Calculated properties

Calculations on a (112̄0)-oriented trigonal SrVZnF₆ surface (space group #149) (8.1 Å slab) with vdW-DF-cx yield a magnetic moment of 0.3 μ_B/atom.